{"formula": "titanium carbide", "sg": "Fm3̄m, cubic", "case": "S bound to the Ti vacancy", "xc": "PBEsol on rescaled r2SCAN geometries", "remark": "not checked against measurements; the lowest interstitial has a host atom off its site, which may take a high barrier to reach; in the undisturbed crystal it would dissolve less, bind to vacancies much more strongly and perhaps move faster; the lone vacancy reconstructs, with host C displaced off the lattice sites", "log10 of the vacancy-to-host-atom ratio at which half of the sulfur is trapped at 100 °C": -44.1, "log10 of the vacancy-to-host-atom ratio at which half of the sulfur is trapped at 400 °C": -24.1, "log10 of the vacancy-to-host-atom ratio at which half of the sulfur is trapped at 800 °C": -14.8}
{"formula": "aluminum", "sg": "Fm3̄m, cubic", "case": "S bound to a monovacancy", "xc": "RPBE on rescaled r2SCAN geometries", "remark": "not checked against measurements", "log10 of the vacancy-to-host-atom ratio at which half of the sulfur is trapped at 100 °C": -24.5, "log10 of the vacancy-to-host-atom ratio at which half of the sulfur is trapped at 400 °C": -14.3, "log10 of the vacancy-to-host-atom ratio at which half of the sulfur is trapped at 800 °C": -9.6}
{"formula": "dititanium nitride", "sg": "P4₂/mnm, tetragonal", "case": "S bound to the N vacancy", "xc": "RPBE on rescaled r2SCAN geometries", "remark": "not checked against measurements; the lowest interstitial has a host atom off its site, which may take a high barrier to reach; in the undisturbed crystal it would dissolve less, bind to vacancies more strongly and perhaps move faster", "log10 of the vacancy-to-host-atom ratio at which half of the sulfur is trapped at 100 °C": -24.9, "log10 of the vacancy-to-host-atom ratio at which half of the sulfur is trapped at 400 °C": -13.6, "log10 of the vacancy-to-host-atom ratio at which half of the sulfur is trapped at 800 °C": -8.4}